First-principles data

Hf3Ru4Sb in R-3m; PBEsol; density of states within about 0.2 eV of the Fermi energy: 0.811 states/eV per atom
cubic perovskite SrNbO3 in Pm-3m; rSCAN; density of states within about 0.2 eV of the Fermi energy: 0.245 states/eV per atom
monoclinic Ta₄Mo₃ in C2/m, #12; SOGGA11; density of states within about 0.2 eV of the Fermi energy: 0.683 states/eV per atom
trigonal ZrMo₂SiC₄ in P3m1, #156, (11-20) plane strained biaxially by +1%; HSE06; density of states within about 0.2 eV of the Fermi energy: 0.234 states/eV per atom
orthorhombic Sr₄PdAu₃ in Pmm2, #25, ε_[001] = -0.75%, uniaxial; PBEsol (remark: doubtful); density of states within about 0.2 eV of the Fermi energy: 0.478 states/eV per atom
rhombohedral Ga₂Al₃NSb₄ in R3m, #160; PBEsol; density of states within about 0.2 eV of the Fermi energy: 0.160 states/eV per atom
rhombohedral Hf₂TaSe₆ in R-3, #148, (0001) plane strained biaxially by -1.6%; OFR2; density of states within about 0.2 eV of the Fermi energy: 0.379 states/eV per atom
cubic Ca₆AlSnO₂ in Fm-3m, #225, (001) plane strained biaxially by +3%; vdW-DF; density of states within about 0.2 eV of the Fermi energy: 0.440 states/eV per atom
tetragonal HfCrIr₆ in P4/mmm, #123, at the lattice parameters of HfCrPt₆; r2SCAN; density of states within about 0.2 eV of the Fermi energy: 0.766 states/eV per atom; spin polarization near the Fermi level: 33.82 %; highest spin magnetic moment among all atomic sites: 2.538 μB
D022 vanadium trialuminide; HSEsol; density of states within about 0.2 eV of the Fermi energy: 0.117 states/eV per atom
orthorhombic V₂MoPb in Ama2, #40; WC; density of states within about 0.2 eV of the Fermi energy: 0.589 states/eV per atom
Cr2Ir in Fd-3m; LDA; density of states within about 0.2 eV of the Fermi energy: 0.769 states/eV per atom
orthorhombic La₂Pt₃In₃ in Amm2, #38; MS2; density of states within about 0.2 eV of the Fermi energy: 0.488 states/eV per atom
monoclinic Y₂NiZn in P2₁/m, #11; PBEsol; density of states within about 0.2 eV of the Fermi energy: 0.840 states/eV per atom
cubic Laves phase YCo2 in Fd-3m, -1.6% biaxial strain in the (111) plane; PBEsol; density of states within about 0.2 eV of the Fermi energy: 1.329 states/eV per atom; spin polarization near the Fermi level: -34.69 %; highest spin magnetic moment among all atomic sites: 0.914 μB; E_strain: 4.178 meV/atom; average in-plane stress (σxx + σyy)/2 (tensile > 0): -2.659 GPa
monoclinic Al₄N₂PSb in Cm, #8; r²SCAN+rVV10; density of states within about 0.2 eV of the Fermi energy: 0.193 states/eV per atom
B2 PdCu in Pm-3m; rSCAN; density of states within about 0.2 eV of the Fermi energy: 0.817 states/eV per atom; avg. Fermi velocity vF: 3.439 10⁵ m/s
hexagonal Ti₄CdSiC₂ in P-6m2, #187, at the lattice parameters of Ti₄InSiC₂; HSE06; density of states within about 0.2 eV of the Fermi energy: 0.300 states/eV per atom; modulus of rigidity (Hill average): 107.1 GPa; Young's modulus (Voigt–Reuss–Hill average): 260.2 GPa; elastic stiffness coefficient c11: 315.4 GPa; elastic stiffness coefficient c12: 77.21 GPa; elastic stiffness coefficient c13: 71.68 GPa
orthorhombic ReMoSe₄ in Cmm2, #35; r²SCAN+rVV10; density of states within about 0.2 eV of the Fermi energy: 0.458 states/eV per atom
orthorhombic Pd₂In₃Bi in Fmm2, #42; HSE06; density of states within about 0.2 eV of the Fermi energy: 0.308 states/eV per atom; modulus of rigidity (Hill average): 27.54 GPa; Young's modulus (Voigt–Reuss–Hill average): 74.45 GPa; isotropic Poisson ratio (VRH): 0.352; longitudinal sound velocity vl (polycrystalline): 3.475 km/s; speed of sound (shear waves, polycrystal): 1.662 km/s
tetragonal RuCu₄Au₄ in I4/mmm, #139, at the lattice parameters of RuCu₄Ni₄; r²SCAN+rVV10; density of states within about 0.2 eV of the Fermi energy: 0.631 states/eV per atom
TiPtGe in P4/nmm, +2.25% biaxial strain in the (001) plane, other dimensions held; LDA; density of states within about 0.2 eV of the Fermi energy: 0.366 states/eV per atom
NiCo2Cu2Al in Imm2, on the lattice of IrCo2Cu2Al; HSEsol; density of states within about 0.2 eV of the Fermi energy: 0.347 states/eV per atom; spin polarization near the Fermi level: -17.14 %; highest spin magnetic moment among all atomic sites: 2.214 μB
MnIr3 in Pm-3m; PBEsol; density of states within about 0.2 eV of the Fermi energy: 0.901 states/eV per atom; avg. Fermi velocity vF: 4.537 10⁵ m/s; spin polarization near the Fermi level: 45.48 %; highest spin magnetic moment among all atomic sites: 2.332 μB
monoclinic Cu₂ZnSi₂ in C2/m, #12; HSE06; density of states within about 0.2 eV of the Fermi energy: 0.232 states/eV per atom
La3ZnO in Pm-3m; MVS; density of states within about 0.2 eV of the Fermi energy: 0.675 states/eV per atom
tetragonal Sr₅Pd in P4/mmm, #123; r²SCAN+D3(BJ)-ATM; density of states within about 0.2 eV of the Fermi energy: 0.873 states/eV per atom
Ag3Sn in P63/mmc, -1.6% biaxial strain in the (10-10) plane; PBEsol (remark: doubtful); density of states within about 0.2 eV of the Fermi energy: 0.264 states/eV per atom
Au5Sn in P2/m; HSE06 (remark: doubtful); density of states within about 0.2 eV of the Fermi energy: 0.266 states/eV per atom; modulus of rigidity (Hill average): 13.53 GPa; Young's modulus (Voigt–Reuss–Hill average): 39.14 GPa; isotropic Poisson ratio (VRH): 0.446; longitudinal sound velocity vl (polycrystalline): 2.895 km/s; speed of sound (shear waves, polycrystal): 0.904 km/s [lab value: Au5Sn (R32): Poisson's ratio 0.4; Au5Sn (ζ', R3): Young's modulus 62 GPa (bulk specimen, resonance)]
tetragonal dimanganese boride in I4/mcm, #140; TASK; density of states within about 0.2 eV of the Fermi energy: 0.755 states/eV per atom
tetragonal NbZn₂Tl in P4/mmm, #123; WC; density of states within about 0.2 eV of the Fermi energy: 0.255 states/eV per atom; avg. Fermi velocity vF: 6.334 10⁵ m/s
monoclinic Y₂Al₃Si₂ in C2/m, #12, -3.6% (100) biaxial strain, out-of-plane dimension fixed; r²SCAN+SOC; density of states within about 0.2 eV of the Fermi energy: 0.276 states/eV per atom